Compound & Case & Theory & Remark & Result \\
\hline
m-ZrO$_{2}$ (space group P21/c) with substitutional Gd at 12.5% of cation sites and F at 6.25% of anion sites & σ = 0, single SQS configuration, Zr$_{28}$Gd$_{4}$O$_{60}$F$_{4}$ & r²SCAN & - & tr(ε^S)/3 (static, relative) 19.4; minimum principal static dielectric constant (clamped, constant strain) 16.5; intermediate principal static dielectric constant at constant strain 20.4; maximum principal value of the clamped static dielectric tensor (constant strain) 21.2 \\
Er-doped m-Hf$_{0.5}$Zr$_{0.5}$O$_{2}$ (P21/c), 6.25 cat% Er, with 1.56% compensating O vacancies & polar-phase (001) in-plane lattice, ε$_{∥}$ = 0%, this phase in its lowest-energy epitaxial orientation, single quasirandom Hf$_{15}$Zr$_{15}$Er$_{2}$O$_{63}$ supercell & GGA-PBEsol & not checked against measurements & tr(ε^S)/3 (static, relative) 18.9; static permittivity normal to the film at fixed strain, with its long axis along the film's normal and its twofold axis in the film's plane 16.2; tr(ε$_{∞}$)/3 5.06; minimum principal static dielectric constant (clamped, constant strain) 15.9; intermediate principal static dielectric constant at constant strain 20.1; maximum principal value of the clamped static dielectric tensor (constant strain) 20.7 \\
Be-substituted rocksalt MgO (1 Be_Mg per 16-f.u. cell) & (001) film clamped to the lattice of VN, space group Cm, pseudocubic axes a ≤ b, single domain at 0 K and fixed strain & GGA-PBEsol & the same calculation in r2SCAN+rVV10 missed its lab check; r2SCAN+rVV10 misses the rise in permittivity seen in real (Be,Mg)O films & isotropic average of the static dielectric tensor 12.1; static relative permittivity along the film normal 14.5; static dielectric constant along a 10.9; zero-frequency dielectric constant for E ∥ b 10.9; static relative permittivity along the c axis 14.5 \\
tetragonal (P42/nmc) phase of Hf$_{0.5}$Zr$_{0.5}$O$_{2}$ doped with Ga on 12.5% of cation sites, with 3.12% of the O sites vacant for charge compensation & σ = 0, single SQS configuration, Hf$_{14}$Zr$_{14}$Ga$_{4}$O$_{62}$ & LDA & the same calculation in r2SCAN+rVV10 missed its lab check; the tetragonal cell is distorted, and is tetragonal only on average & tr(ε^S)/3 (static, relative) 27.7; minimum principal static dielectric constant (clamped, constant strain) 23.2; intermediate principal static dielectric constant at constant strain 28.7; maximum principal value of the clamped static dielectric tensor (constant strain) 31.2 \\